crystal, space group, system, functional, remark, result
Ga7AlTe4Se4, P3m1, "neutral Ga vacancy (site 6 of 7), 48-atom cell", r2SCAN+D3(BJ), doubtful: a label or description may not fit the structure that was computed, calculated energy gap between occupied and unoccupied states 0.000 eV; calculated width of the largest electronic gap close to E_F 0.235 eV
CoCs3H6, No. 225, "V_Cs^{×} (6-fold site), cell size N_atoms = 30", DSH, -, calculated energy gap between occupied and unoccupied states 3.737 eV; total magnetization of the cell 1 μ_B; largest single-site spin moment (m_max) 1.753 μ_B
AlGa2In2Sb5, No. 119, "Zn_Ga, substituted fraction x = 1/6", N12, -, calculated energy gap between occupied and unoccupied states 0.000 eV
Zn2Cd2SSe3, No. 156, "Bi_Se (next to 4 Zn), substituted fraction x = 1/12", DD-r2SCANH, -, calculated energy gap between occupied and unoccupied states 0.000 eV
TiGeTe4, -, "V_Ti^{×} in a sheet, cell size N_atoms = 36", LDA, -, calculated energy gap between occupied and unoccupied states 0.000 eV
NiMg6O8, No. 225, "Mg_i^{×}, cell size N_atoms = 30", HSE, -, calculated energy gap between occupied and unoccupied states 2.041 eV; total magnetization of the cell 2 μ_B; largest single-site spin moment (m_max) 0.936 μ_B
stannite-type CdCu2SiTe4, -, "W_Cd, substituted fraction x = 1/4", HSE, "doubtful: the moment doesn't fit the electron count, so bands are partly filled on this k-mesh", calculated energy gap between occupied and unoccupied states 0.000 eV; total magnetization of the cell 2.25 μ_B; largest single-site spin moment (m_max) 1.628 μ_B
CuGeO3 (copper metagermanate), -, "V_O^{×} (site 2 of 3) in a sheet, cell size N_atoms = 30", HSE12, not the ground state, calculated energy gap between occupied and unoccupied states 2.479 eV; total magnetization of the cell 6 μ_B; largest single-site spin moment (m_max) 0.785 μ_B
ZrSiO4, I41/amd, "Ir substituting for Zr, 1 in 6", HSE, -, calculated energy gap between occupied and unoccupied states 2.278 eV; total magnetization of the cell 1 μ_B; largest single-site spin moment (m_max) 0.712 μ_B
epsilon-InSe, P-6m2, -, rVV10, -, calculated energy gap between occupied and unoccupied states 0.000 eV
Ga2In5As3Sb4, No. 8, -, GGA-PBEsol, -, calculated energy gap between occupied and unoccupied states 0.000 eV
Ag8Ca3, No. 229, "In_Ag (6-fold site), substituted fraction x = 1/32", HSE, -, calculated energy gap between occupied and unoccupied states 0.000 eV